Calculated properties

## surface reaction SiCl4_ads → SiCl3_ads + Cl_ads on single-crystal Rh(211)
RPBE//rev-vdW-DF2 results
remark: the saddle is mainly another motion than the bond's breaking; further bonds break past the saddle; the reactant is unbound in this method, so this means little
reaction barrier measured from the adsorbed reactant: 0.18 eV

## hydrolytic Si–O cleavage facilitated by aqueous ethylenediamine in a Si(OH)F2-OSiH3 cluster representing SiO2, 3 further explicit waters, etchant at 1 mol/L, associative path
ωB97M-V/SMD//B3LYP-D4 results
remark: this method missed its lab check; the change with temperature is unreliable
ΔG‡ at 80 °C (maximum rise in G from the reactants or any prior on- or off-path minimum): 49.7 kJ/mol
log10 of the per-bond transition state theory rate in s⁻¹ at 80 °C in 1 M etchant: 5.5

## the gas-phase dissociative electron attachment e⁻ + SnCl3(NSi2H6) → SnCl2(NSi2H6)⁻ + Cl
B2GP-PLYP-D3(BJ)//ωB97X-D3(BJ) results
remark: not checked against measurements
0 K thermochemical threshold energy: -0.33 eV

## the gas-phase dissociative ionization e⁻ + Al(NMe3) → Al + NMe3⁺ + 2 e⁻
B2GP-PLYP-D3(BJ)//ωB97X-D3(BJ) results
remark: not checked against measurements
0 K thermochemical threshold energy: 8.35 eV

## OsS(g) + e⁻ → Os⁻(g) + S(g)
B2GP-PLYP-D3(BJ)//ωB97X-D3(BJ) results
remark: not checked against measurements; includes a large, rough spin-orbit shift
0 K thermochemical threshold energy: 3.22 eV

## amorphous Si3N4 surface with 4.3 NH2 nm⁻² and 4.3 NH nm⁻², bis(ethylcyclopentadienyl)ruthenium adsorbed on a full inhibitor layer of 1,2,4-triazole (bound by triazole + NH2* → C2H2N3* + NH3; 3.4 per nm²), less one molecule per cell,, 1.16 nm² cell
ωB97M-V//r2SCAN+rVV10 results
remark: not checked against measurements; one patch of a glass that a learned potential made; the slab has a lower form
adsorption energy of the intact molecule, negative when bound: -1.32 eV

## the gas-phase reaction Co(iPr-amd)2 → Co(iPr-amd)(CH3) + CH3CH(CH3)NCNCH(CH3)CH3, iPr-amd: N,N'-diisopropylacetamidinate
transition-state theory on r2SCAN-D4//PBE0-D3(BJ) with Lindemann falloff results
remark: the same calculation in ωB97M-V missed its lab check on main-group rates; the saddle lies below the separated products; a bond opens before this saddle, over an unknown barrier
log10 of the upper limit to the rate constant in s⁻¹ at 300 °C in 100 Pa of N2: -5.9

## gas-phase DEA reaction Mo(O)HCl + e⁻ → Mo(O)H⁻ + Cl
r2SCAN-D4//ωB97X-D3(BJ) results
remark: not checked against measurements; a ground state's spin is unsure
0 K thermochemical threshold energy: 3.43 eV

## an isolated pair of neutral C and Bi atoms, lowest electronic state found, relative to the separate atoms
scalar-relativistic ωB97M-V results
remark: not checked against measurements
pair interaction energy at an interatomic distance of 0.2 Å: 7899.6 eV
pair interaction energy at an interatomic distance of 0.25 Å: 4935.2 eV
pair interaction energy at an interatomic distance of 0.3 Å: 3237.1 eV
pair interaction energy at an interatomic distance of 0.35 Å: 2196.4 eV
pair interaction energy at an interatomic distance of 0.4 Å: 1546.0 eV
pair interaction energy at an interatomic distance of 0.45 Å: 1121.8 eV

## clean Ru(0001) surface, reaction [C4H9S]* + AlCl3 → Cl* + [C4H9S]AlCl2 at a full inhibitor layer of butanethiol (bound by BuSH → C4H9S* + ½ H2; 5.7 per nm²), 1.57 nm² cell
r2SCAN+rVV10 results
remark: not checked against measurements; the top may be a constrained point on the way into the layer
apparent activation energy relative to the separated reactants: 1.37 eV

## gaseous SnH3(NH2)⁻, doublet, anion of: amidotrihydridotin
ωB97X-D3(BJ) results
remark: the ion is at best metastable
maximum H-Sn-N angle: 163 °

## gas-phase reaction [In(OMe)3]2 → 2 In(OMe)3
ωB97M(2)//PBE0-D3(BJ) results
remark: not checked against measurements
dissociation enthalpy (T = 298 K): 228.4 kJ/mol

## Sb-doped W(100) (one substitutional Sb in the topmost layer)
rev-vdW-DF2 results
Sb height above the topmost atoms of the clean surface: 0.46 Å
shift of Sb from its lattice site: 0.51 Å
shortest d(Sb–W): 2.96 Å
partial charge on Sb from Bader analysis: -0.22 e
largest host-lattice atomic displacement u_max: 0.28 Å

## rutile TiO2 with 2 Ga for Ti and 1 O vacancy in 8 formula units, lowest arrangement found, (110) film at -2% biaxial strain, space group Cm, the ideal rutile cell's axes a ≤ b
DFT (LDA) results
remark: the same calculation in PBEsol on the r2SCAN+rVV10 structure missed its lab check; for one orientation of the dopants
ε∞ along a: 5.99
high-frequency dielectric constant along b: 5.99
electronic (ion-clamped) permittivity along c: 6.75

## gas-phase DI channel e⁻ + MoH(CO)2 → 2e⁻ + Mo(CO)2⁺ + H
r2SCAN-D4//ωB97X-D3(BJ) results
remark: not checked against measurements
0 K thermochemical threshold energy: 10.11 eV

## the gas-phase dissociation CF3OCF3⁺ → CF3OCF2⁺ + F, parent molecule: bis(trifluoromethyl) ether
ωB97M-V//ωB97X-D3(BJ) results
remark: not checked against measurements
ΔE_diss(0 K): 0.52 eV